| crystal | space group | functional | remark | net magnetic moment μ [μ_B/atom] |
|---|---|---|---|---|
| LiBa₃Ir₂O₉ | No. 194 | PBEsol | - | 0.00 |
| Mo₂O₃ (molybdenum sesquioxide) | No. 167 | r2SCAN | - | 0.00 |
| Hf₂B₃ | No. 63 | LDA | - | 0.00 |
| rock-salt hafnium mononitride | No. 225 | PBEsol | - | 0.00 |
| Cu2HgGeSe3S | Cm | r2SCAN+rVV10 | - | 0.00 |
| BiInSe₃ | No. 166 | optB86b-vdW | - | 0.00 |
| Ni₄Cu₄Zn | No. 139 | r2SCAN | - | 0.00 |
| TiGa2 | I41/amd | PBEsol | - | 0.00 |
| ordered Ga₁.₅Al₀.₅O₃ | No. 2 | HSE06 | - | 0.00 |
| Li₅Ni₂CuN₃ | No. 38 | r2SCAN | - | 0.01 |
| YCo₂Si₂ | No. 139 | r2SCAN | - | 0.00 |
| BaAg₇Cl₁₂ | No. 204 | r2SCAN+rVV10 | the magnetic order is undecided | 0.04 |
| PbMg₈Hg₁₆Cd₇S₃₂ | No. 121 | HSEsol | - | 0.00 |
| layered LiMoO₂ | No. 166 | r2SCAN+rVV10 | - | 0.00 |
| ordered Hf₀.₅Ti₀.₅C | No. 166 | PBEsol | - | 0.00 |
| Lu3Co2Si3 | Cmcm | r2SCAN | - | 0.00 |
| AgMnF5 | C2/c | r2SCAN | - | 0.43 |
| TiSiO₄ (titanium orthosilicate) | No. 216 | HSE06 | - | 0.00 |
| NbBe₄ | No. 139 | r2SCAN | - | 0.00 |
| CuC₂N₄H₃ | No. 14 | r2SCAN+rVV10 | - | 0.00 |
| Cs2AgSbCl6 double perovskite | Fm-3m | r2SCAN+rVV10 | - | 0.00 |
| cubic calcium titanium oxide | No. 221 | HSE06 | - | 0.00 |
| rock-salt lanthanum antimonide | No. 225 | PBEsol | - | 0.00 |
| GaGeTe (gallium germanium telluride) | No. 166 | HSE06 | - | 0.00 |
| zinc-blende tin carbide | - | r2SCAN | - | 0.00 |
| BaPdF₄ | No. 140 | r2SCAN | - | 0.00 |
| Zr₂Co₂Ga | No. 127 | r2SCAN | - | 0.00 |
| Pd₂Se₃ | No. 63 | r2SCAN+rVV10 | - | 0.00 |
| CuCd₂AlTe₄ | No. 31 | HSE06+D3 | - | 0.00 |
| FeCo₄Al | No. 156 | r2SCAN+rVV10 | - | 1.61 |
| Mn₅Al₈ | No. 217 | r2SCAN | - | 0.00 |
| Lu₁₆Cu₁₅CrO₄₈ | No. 1 | r2SCAN+U | the magnetic order is undecided | 0.04 |